- monoclinic Ni2CuAl (#10): r2SCAN average DOS within approximately ±0.2 eV of the Fermi level 0.672 states/eV per atom
- rhombohedral In3GaNAs3 (#160), external pressure of 8 GPa: SCAN+rVV10 average DOS within approximately ±0.2 eV of the Fermi level 0.116 states/eV per atom
- orthorhombic GaB3N4 (#44): r²SCAN+D3(BJ) a-axis lattice constant 2.645 angstrom, unit cell dimension b 13.30 angstrom, cell length c 4.741 angstrom, calculated density 3.149 g cm⁻³, mean nearest-neighbor separation 1.501 angstrom
- wolframite-type nickel molybdate, parallel spins: N12-SX magnetization M 0.33 μ_B/atom